First-principles data

Calculations on Os3Rh (Pm-3m) with PBE yield a density of 19.69 g/cm³, an energy above competing phases of 114 meV/atom, a cohesive energy of 7.63 eV/atom and a states at Fermi level of 0.61 per eV per atom.
Calculations on CdZnV4O8 (I-4) with r²SCAN+U yield a density of 5.38 g/cm³ and an energy above competing phases of 12 meV/atom.
With r²SCAN, we obtain for Fe2GeSe4 (Pmn21) a largest altermagnetic splitting of 0.06 eV, a mean altermagnetic splitting of 0.008 eV and a lead of the best altermagnetic order over the best other of 4.0 meV per magnetic atom.
Calculations on Rb2Hg3F9 (P-3m1) with r²SCAN yield an energy above competing phases of 11 meV/atom and a states at Fermi level of 0.27 per eV per atom.
Calculations on CsRbSe (R-3) with PBE yield a volume of 57.0 Å³ per atom.
With r²SCAN+rVV10, we obtain for BiAs2Te3I3 (C2/m) a volume of 33.9 Å³ per atom.
With PBEsol+DMFT at 600 K, paramagnetic, we obtain for CrMoO4 (Cmmm) a largest instantaneous local moment along one axis by DMFT of 3.10 μB, a paramagnet's largest lasting local moment along one axis by DMFT of 2.9 μB and a gap of the paramagnet by DMFT of 0.0 eV.
With r²SCAN, we obtain for CrAl8 (R-3) a largest atomic moment of 2.87 μB, a magnetisation of 0.00 T, a size of the spin polarisation at Fermi level of 0.0 % and a lead of parallel spins over the best other order of -112 meV per magnetic atom.
Calculations on chalcopyrite silver aluminum telluride with PBE yield a density of 5.15 g/cm³, an energy above competing phases of -52 meV/atom and a cohesive energy of 3.06 eV/atom.
With r²SCAN, we obtain for PdSn (Pnma) (nonmagnetic calculation) a shear modulus of 40 GPa.
Calculations on orthorhombic cesium strontium chloride (Pnma) with r²SCAN+rVV10 yield a formation energy of -2.68 eV per atom.
In experiments on MgAlBO4 (sinhalite, Pnma), the density is 3.48 g/cm³ (specific gravity). Calculations on MgAlBO4 (I-4) with r²SCAN yield a density of 2.94 g/cm³.